DFT results

Within rev-vdW-DF2, ZrTe2Cl2 in C2/m is found to have a formation energy per atom of -1.24 eV per atom.

Within RPA@r2SCAN, PdIn₂ in R3̄m (remark: doubtful: it includes the strain energy of another functional's geometry) is found to have a formation energy per atom of -0.27 eV per atom.

HfTaCS in P6̄m2 was studied in r2SCAN+SOC, where its formation energy per atom equals -1.19 eV per atom.

Ru₂AlNi in Pmm2 was studied in r2SCAN, where its formation energy per atom equals -0.22 eV per atom.

Li2BaSe2 in I4/mmm was studied in HSE06, where its formation energy per atom equals -1.72 eV per atom.

Mg₂Mn₅STe₆ in R3m was studied in PET-OMat-S (machine-learned potential) (remark: not the ground state), where its formation energy per atom equals -0.35 eV per atom.

Within PBEsol, Ag2CdO4 in I41/a is found to have a formation energy per atom of -0.41 eV per atom.

Within r2SCAN, SrRh2Zn in R-3m is found to have a formation energy per atom of -0.34 eV per atom.

La₆N₄SeS in C2/m was studied in MACE-MPA-0 (machine-learned potential), where its formation energy per atom equals -1.63 eV per atom.

Within r2SCAN, CsRbLi₂Cl₄ in Amm2 is found to have a formation energy per atom of -2.17 eV per atom.

Ir₂Ni₂GeSi in P4mm was studied in RPA@PBEsol (remark: doubtful: it includes the strain energy of another functional's geometry), where its formation energy per atom equals -0.28 eV per atom.

Within PBEsol, Na₂MgGeTe₄ in I4̄ is found to have a formation energy per atom of -0.53 eV per atom.

Within MACE-MPA-0 (machine-learned potential), quaternary Heusler VFeCoSi is found to have a formation energy per atom of -0.45 eV per atom.

Within vdW-DF, NaSnAs in P3m1 is found to have a formation energy per atom of -0.37 eV per atom.

Bi2S2Se in R-3m was studied in HSE06+D3(BJ), where its formation energy per atom equals -0.44 eV per atom.

Sr2ZnO3 in Immm was studied in SevenNet-0 (machine-learned potential), where its formation energy per atom equals -2.18 eV per atom.